| Compound | Symmetry | Theory | Result |
|---|---|---|---|
| Ga₄Se₇Sn | Pc, #7 | r2SCAN+rVV10 | elastic constant C46 0.2 GPa |
| Sc4GaTe3 | P2/c | r2SCAN meta-GGA | elastic constant C46 10.9 GPa |
| Mo₂Nb₃Ti₂ | C2/m, #12 | r2SCAN meta-GGA | elastic constant C46 -6.6 GPa |
| As₄AuBa₂Cu₃ | P4̄m2, #115 | r2SCAN meta-GGA | elastic constant C11 105 GPa; elastic constant C12 63.4 GPa; elastic constant C13 55.8 GPa; elastic constant C33 114 GPa; elastic constant C44 45.5 GPa; elastic constant C66 27.9 GPa |
| AsBaMgPSr | Cmc2₁, #36 | r2SCAN+rVV10 | elastic constant C44 23.9 GPa; elastic constant C55 35.5 GPa; elastic constant C66 37.8 GPa |
| HfZrW4 | F-43m | r2SCAN meta-GGA | elastic constant C11 339 GPa; elastic constant C12 171 GPa; elastic constant C44 107 GPa |
| Sb3O7F | Cmmm | r2SCAN meta-GGA | elastic constant C11 389 GPa; elastic constant C12 153 GPa; elastic constant C13 40.6 GPa; elastic constant C22 422 GPa; elastic constant C23 12.8 GPa; elastic constant C33 694 GPa |
| C₁₀H₁₂S₄ | P1̄, #2 | r2SCAN+rVV10 | elastic constant C45 -1.2 GPa; elastic constant C46 1.7 GPa; elastic constant C56 -5.5 GPa |